{"compound": "Bi2Se2Cl7", "space_group": "P4/n", "method": "a symmetry test for polarity (on r2SCAN+D4's structure)", "intrinsic ferroelectric switching field Esw [MV/cm]": 0}